Computed values

formula; symmetry; case; method; remark; result; experiment
Fe2AuGa; Fm-3m; -; SevenNet-l3i5 (machine-learned potential); without LO-TO splitting; highest optical phonon frequency at Γ 195 cm-1; -
tetragonal AlIn2PSb2; I-4m2, no. 119; -; r2SCAN; doubtful: it includes the strain energy of another functional's geometry; E_f -0.3 eV/atom; -
24R-silicon carbide; -; -; GFN1-xTB (tight binding); -; CBM effective mass 0.59 mₑ; SiC (phase not stated): electron mass = 0.6 m_e (mean value)
SrSnHf2O6; P4/mmm; at 6 GPa; PBEsol; -; volume change -3.111 %; -
GeZr3O8; Pmm2; -; LDA; -; CBM effective mass 0.50 mₑ; -
tetragonal Te3Tl5; I4/mcm, no. 140; -; rev-vdW-DF2; -; theoretical E_gap 0.0 eV; band gap = 0 eV (body-centered tetragonal, a metal, no gap)
trigonal As2MnNi; P-3m1, no. 164; -; PBE; not the ground state; E_f -0.3 eV/atom; -
monoclinic HfN6Zr5; C2/m, no. 12; -; PET-MAD-S 1.6 (machine-learned potential); -; softest optical mode frequency at q = 0 (negative if unstable) 124.2 cm-1; -